DFT results

compound, space group, system, method, remark, average nearest-neighbour interatomic distance [angstrom], geometric slab thickness excluding atomic radii [angstrom], shortest nearest-neighbor distance [angstrom]
Pb1 Sn2 Te3, Immm, "(100) face, 9.0 Å film", DFT (r2SCAN), -, 2.998, 7.008, 2.967
F7 Sr1 Ta1, P2_1/m, "(010) face, 3.6 Å film", hybrid DFT (HSE06), -, 2.008, 3.172, 1.866
Au1 Pt2 Y3 Zn3, P-62m, "(10-10) face, 12.6 Å film", DFT (r2SCAN), -, 2.752, 11.17, 2.658
Cr1 Fe5 Ni6, C2/m, "(100) face, 12.1 Å film", DFT (PBEsol), doubtful, 2.427, 10.06, 2.399